Calculated properties

At the HISS + one-dimensional multiphonon theory with HSE06 coupling level, Pd at a substitutional site in diamond cubic Si (net magnetization 0 μB (q = +2), 1 μB (q = +1)) (remark: the carrier changes its orbital on the way; such values missed their lab check badly, and real capture can be far faster) shows a hole trapping cross-section at room temperature, direct multiphonon mechanism, trap charge +1 before capture of 5.3e-16 cm².